First-principles data

formula	symmetry	system	method	remark	result
CaGa2N2	P-6m2, No. 187	-	hybrid DFT (HSE06)	-	p-type Fermi surface complexity factor calculated with the HSE06 hybrid functional 4.4; HSE06 hole effective mass along the lightest direction 0.15 m_0; mh* in the heaviest direction (HSE06) 3.43 m_0; minimum vertical separation between the two highest valence bands near the VBM (HSE06) 1.34 eV; assured valence-band Fermi surface complexity factor Nv*K* from HSE06 4.4; assured hole DOS mass mdh calculated with the HSE06 hybrid functional 1.12 m_0
Cs3KSe4	Immm, No. 71	-	hybrid DFT (HSE06)	-	p-type Fermi surface complexity factor calculated with the HSE06 hybrid functional 1.5; HSE06 hole effective mass along the lightest direction 1.57 m_0; mh* in the heaviest direction (HSE06) 6.65 m_0; minimum vertical separation between the two highest valence bands near the VBM (HSE06) 0.06 eV; assured valence-band Fermi surface complexity factor Nv*K* from HSE06 1.5; assured hole DOS mass mdh calculated with the HSE06 hybrid functional 3.95 m_0
GeS	R3m, No. 160	-	hybrid DFT (HSE06)	-	p-type Fermi surface complexity factor calculated with the HSE06 hybrid functional 4.5; HSE06 hole effective mass along the lightest direction 0.39 m_0; mh* in the heaviest direction (HSE06) 0.82 m_0; minimum vertical separation between the two highest valence bands near the VBM (HSE06) 2.89 eV; assured valence-band Fermi surface complexity factor Nv*K* from HSE06 4.5; assured hole DOS mass mdh calculated with the HSE06 hybrid functional 1.28 m_0
PaNb3O10	P6mm	-	hybrid DFT (HSE06)	-	p-type Fermi surface complexity factor calculated with the HSE06 hybrid functional 2.8; HSE06 hole effective mass along the lightest direction 1.00 m_0; mh* in the heaviest direction (HSE06) 3.97 m_0; minimum vertical separation between the two highest valence bands near the VBM (HSE06) 0.00 eV; assured valence-band Fermi surface complexity factor Nv*K* from HSE06 2.8; assured hole DOS mass mdh calculated with the HSE06 hybrid functional 3.55 m_0
MgAs2Cl2	P-3m1, No. 164	-	hybrid DFT (HSE06)	-	p-type Fermi surface complexity factor calculated with the HSE06 hybrid functional 3.4; HSE06 hole effective mass along the lightest direction 0.24 m_0; mh* in the heaviest direction (HSE06) 16.99 m_0; minimum vertical separation between the two highest valence bands near the VBM (HSE06) 0.08 eV; assured valence-band Fermi surface complexity factor Nv*K* from HSE06 3.4; assured hole DOS mass mdh calculated with the HSE06 hybrid functional 0.80 m_0
ZrTeSe2	Pm, No. 6	-	hybrid DFT (HSE06)	-	p-type Fermi surface complexity factor calculated with the HSE06 hybrid functional 3.9; HSE06 hole effective mass along the lightest direction 0.22 m_0; mh* in the heaviest direction (HSE06) 3.64 m_0; minimum vertical separation between the two highest valence bands near the VBM (HSE06) 0.07 eV; assured valence-band Fermi surface complexity factor Nv*K* from HSE06 3.9; assured hole DOS mass mdh calculated with the HSE06 hybrid functional 1.33 m_0
defect chalcopyrite HgAl2Te4	-	carriers: both	hybrid DFT (HSE06)	-	p-type Fermi surface complexity factor calculated with the HSE06 hybrid functional 0.7; assured valence-band Fermi surface complexity factor Nv*K* from HSE06 0.7; minimum vertical separation between the two highest valence bands near the VBM (HSE06) 0.11 eV; larger of the average electron and hole effective masses in HSE06 0.50 m_0
AlSiP	Pmn21, No. 31	-	hybrid DFT (HSE06)	-	p-type Fermi surface complexity factor calculated with the HSE06 hybrid functional 3.8; HSE06 hole effective mass along the lightest direction 0.15 m_0; minimum vertical separation between the two highest valence bands near the VBM (HSE06) 0.13 eV; assured valence-band Fermi surface complexity factor Nv*K* from HSE06 3.8; assured hole DOS mass mdh calculated with the HSE06 hybrid functional 0.87 m_0
Ag8SF6	R-3, No. 148	-	hybrid DFT (HSE06)	-	p-type Fermi surface complexity factor calculated with the HSE06 hybrid functional 2.9; HSE06 hole effective mass along the lightest direction 1.58 m_0; mh* in the heaviest direction (HSE06) 1.69 m_0; minimum vertical separation between the two highest valence bands near the VBM (HSE06) 0.32 eV; assured valence-band Fermi surface complexity factor Nv*K* from HSE06 2.9; assured hole DOS mass mdh calculated with the HSE06 hybrid functional 3.39 m_0
Be3H2F4	C2, No. 5	-	hybrid DFT (HSE06)	-	p-type Fermi surface complexity factor calculated with the HSE06 hybrid functional 5.2; HSE06 hole effective mass along the lightest direction 0.89 m_0; minimum vertical separation between the two highest valence bands near the VBM (HSE06) 2.20 eV; assured valence-band Fermi surface complexity factor Nv*K* from HSE06 4.4; assured hole DOS mass mdh calculated with the HSE06 hybrid functional 5.32 m_0
MgSi4C4	R-3m, No. 166	-	hybrid DFT (HSE06)	-	p-type Fermi surface complexity factor calculated with the HSE06 hybrid functional 7.7; HSE06 hole effective mass along the lightest direction 0.19 m_0; mh* in the heaviest direction (HSE06) 3.25 m_0; minimum vertical separation between the two highest valence bands near the VBM (HSE06) 0.92 eV; assured valence-band Fermi surface complexity factor Nv*K* from HSE06 7.7; assured hole DOS mass mdh calculated with the HSE06 hybrid functional 1.95 m_0
Si16BC14N	P1	-	hybrid DFT (HSE06)	-	p-type Fermi surface complexity factor calculated with the HSE06 hybrid functional 3.5; HSE06 hole effective mass along the lightest direction 0.23 m_0; minimum vertical separation between the two highest valence bands near the VBM (HSE06) 0.46 eV; assured valence-band Fermi surface complexity factor Nv*K* from HSE06 3.5; assured hole DOS mass mdh calculated with the HSE06 hybrid functional 1.29 m_0
Be2SnGeP4	I-4, No. 82	-	hybrid DFT (HSE06)	-	p-type Fermi surface complexity factor calculated with the HSE06 hybrid functional 1.2; HSE06 hole effective mass along the lightest direction 0.39 m_0; mh* in the heaviest direction (HSE06) 0.44 m_0; minimum vertical separation between the two highest valence bands near the VBM (HSE06) 0.06 eV; assured valence-band Fermi surface complexity factor Nv*K* from HSE06 1.2; assured hole DOS mass mdh calculated with the HSE06 hybrid functional 0.46 m_0
CsK2As	Fm-3m	-	hybrid DFT (HSE06)	-	p-type Fermi surface complexity factor calculated with the HSE06 hybrid functional 11.6; HSE06 hole effective mass along the lightest direction 1.08 m_0; mh* in the heaviest direction (HSE06) 1.08 m_0; minimum vertical separation between the two highest valence bands near the VBM (HSE06) 0.00 eV; assured hole DOS mass mdh calculated with the HSE06 hybrid functional 5.57 m_0
AsTeSe2	P1, No. 1	-	hybrid DFT (HSE06)	-	p-type Fermi surface complexity factor calculated with the HSE06 hybrid functional 1.5; HSE06 hole effective mass along the lightest direction 0.48 m_0; mh* in the heaviest direction (HSE06) 0.79 m_0; minimum vertical separation between the two highest valence bands near the VBM (HSE06) 0.61 eV; assured valence-band Fermi surface complexity factor Nv*K* from HSE06 1.5; assured hole DOS mass mdh calculated with the HSE06 hybrid functional 0.81 m_0
HfW2O8	P-3m1	-	hybrid DFT (HSE06)	-	p-type Fermi surface complexity factor calculated with the HSE06 hybrid functional 5.6; HSE06 hole effective mass along the lightest direction 4.28 m_0; mh* in the heaviest direction (HSE06) 5.56 m_0; minimum vertical separation between the two highest valence bands near the VBM (HSE06) 0.01 eV; assured valence-band Fermi surface complexity factor Nv*K* from HSE06 1.7; assured hole DOS mass mdh calculated with the HSE06 hybrid functional 5.54 m_0
Li2ThAs2	P-3m1, No. 164	-	hybrid DFT (HSE06)	-	p-type Fermi surface complexity factor calculated with the HSE06 hybrid functional 1.1; HSE06 hole effective mass along the lightest direction 0.36 m_0; mh* in the heaviest direction (HSE06) 1.43 m_0; minimum vertical separation between the two highest valence bands near the VBM (HSE06) 0.13 eV; assured valence-band Fermi surface complexity factor Nv*K* from HSE06 1.1; assured hole DOS mass mdh calculated with the HSE06 hybrid functional 0.49 m_0
Ba4SrSn5O15	P4/mmm, No. 123	-	hybrid DFT (HSE06)	-	p-type Fermi surface complexity factor calculated with the HSE06 hybrid functional 1.3; HSE06 hole effective mass along the lightest direction 1.84 m_0; mh* in the heaviest direction (HSE06) 8.00 m_0; minimum vertical separation between the two highest valence bands near the VBM (HSE06) 0.01 eV; assured valence-band Fermi surface complexity factor Nv*K* from HSE06 1.2; assured hole DOS mass mdh calculated with the HSE06 hybrid functional 2.53 m_0
BeAlB	F-43m, No. 216	-	hybrid DFT (HSE06)	-	p-type Fermi surface complexity factor calculated with the HSE06 hybrid functional 8.2; HSE06 hole effective mass along the lightest direction 0.31 m_0; mh* in the heaviest direction (HSE06) 0.31 m_0; minimum vertical separation between the two highest valence bands near the VBM (HSE06) 0.00 eV; assured valence-band Fermi surface complexity factor Nv*K* from HSE06 8.2; assured hole DOS mass mdh calculated with the HSE06 hybrid functional 1.26 m_0
Cs2KTlF6	Fm-3m, No. 225	-	hybrid DFT (HSE06)	-	p-type Fermi surface complexity factor calculated with the HSE06 hybrid functional 13.6; HSE06 hole effective mass along the lightest direction 3.17 m_0; mh* in the heaviest direction (HSE06) 3.17 m_0; minimum vertical separation between the two highest valence bands near the VBM (HSE06) 0.00 eV; assured valence-band Fermi surface complexity factor Nv*K* from HSE06 13.6; assured hole DOS mass mdh calculated with the HSE06 hybrid functional 18.05 m_0
As2Se3	C2/m, No. 12	-	hybrid DFT (HSE06)	-	p-type Fermi surface complexity factor calculated with the HSE06 hybrid functional 7.5; HSE06 hole effective mass along the lightest direction 0.42 m_0; mh* in the heaviest direction (HSE06) 1.57 m_0; minimum vertical separation between the two highest valence bands near the VBM (HSE06) 0.18 eV; assured valence-band Fermi surface complexity factor Nv*K* from HSE06 2.7; assured hole DOS mass mdh calculated with the HSE06 hybrid functional 0.88 m_0
NaLiCa4Sb2O2	P4/mmm, No. 123	-	hybrid DFT (HSE06)	-	p-type Fermi surface complexity factor calculated with the HSE06 hybrid functional 1.7; HSE06 hole effective mass along the lightest direction 0.09 m_0; mh* in the heaviest direction (HSE06) 0.60 m_0; minimum vertical separation between the two highest valence bands near the VBM (HSE06) 0.24 eV; assured valence-band Fermi surface complexity factor Nv*K* from HSE06 1.7; assured hole DOS mass mdh calculated with the HSE06 hybrid functional 0.29 m_0
Cd2Sn2Sb3As	C2, No. 5	-	hybrid DFT (HSE06)	-	p-type Fermi surface complexity factor calculated with the HSE06 hybrid functional 0.8; HSE06 hole effective mass along the lightest direction 0.18 m_0; mh* in the heaviest direction (HSE06) 0.41 m_0; minimum vertical separation between the two highest valence bands near the VBM (HSE06) 0.07 eV; assured valence-band Fermi surface complexity factor Nv*K* from HSE06 0.8; assured hole DOS mass mdh calculated with the HSE06 hybrid functional 0.24 m_0
Y2Cr2O7	I41/a, No. 88	-	hybrid DFT (HSE06)	without spin-orbit coupling	p-type Fermi surface complexity factor calculated with the HSE06 hybrid functional 2.6; HSE06 hole effective mass along the lightest direction 3.60 m_0; mh* in the heaviest direction (HSE06) 5.89 m_0; minimum vertical separation between the two highest valence bands near the VBM (HSE06) 0.00 eV
Y3PN4	R3m, No. 160	-	hybrid DFT (HSE06)	-	p-type Fermi surface complexity factor calculated with the HSE06 hybrid functional 3.2; HSE06 hole effective mass along the lightest direction 1.48 m_0; mh* in the heaviest direction (HSE06) 4.99 m_0; minimum vertical separation between the two highest valence bands near the VBM (HSE06) 2.08 eV; assured valence-band Fermi surface complexity factor Nv*K* from HSE06 3.2; assured hole DOS mass mdh calculated with the HSE06 hybrid functional 6.08 m_0
Tl3VO4	Imm2	-	hybrid DFT (HSE06)	-	p-type Fermi surface complexity factor calculated with the HSE06 hybrid functional 2.2; HSE06 hole effective mass along the lightest direction 0.58 m_0; mh* in the heaviest direction (HSE06) 1.52 m_0; minimum vertical separation between the two highest valence bands near the VBM (HSE06) 0.99 eV; assured valence-band Fermi surface complexity factor Nv*K* from HSE06 2.2; assured hole DOS mass mdh calculated with the HSE06 hybrid functional 1.54 m_0
Na2ThAs2	P-3m1, No. 164	-	hybrid DFT (HSE06)	-	p-type Fermi surface complexity factor calculated with the HSE06 hybrid functional 2.7; HSE06 hole effective mass along the lightest direction 0.40 m_0; mh* in the heaviest direction (HSE06) 4.42 m_0; minimum vertical separation between the two highest valence bands near the VBM (HSE06) 0.21 eV; assured valence-band Fermi surface complexity factor Nv*K* from HSE06 2.5; assured hole DOS mass mdh calculated with the HSE06 hybrid functional 1.01 m_0
ZnAl2SnN4	I-4, No. 82	-	hybrid DFT (HSE06)	-	p-type Fermi surface complexity factor calculated with the HSE06 hybrid functional 1.6; HSE06 hole effective mass along the lightest direction 1.08 m_0; mh* in the heaviest direction (HSE06) 1.36 m_0; minimum vertical separation between the two highest valence bands near the VBM (HSE06) 0.02 eV; assured valence-band Fermi surface complexity factor Nv*K* from HSE06 1.6; assured hole DOS mass mdh calculated with the HSE06 hybrid functional 1.73 m_0